Calculated properties

tetragonal LaTi2PdAu (I4mm, No. 107), at the lattice parameters of LaTi2PdRh by vdW-DF-cx -> N(E) within ~0.2 eV of EF 1.260 states/eV per atom
tetragonal Nb2MoZn (P4/mmm, No. 123), uniaxial ε_[110] = -2.25%, ε⊥ = 0 by r²SCAN -> N(E) within ~0.2 eV of EF 0.437 states/eV per atom, strain energy 8.235 meV/atom, σ_uniaxial (tensile > 0) -7.379 GPa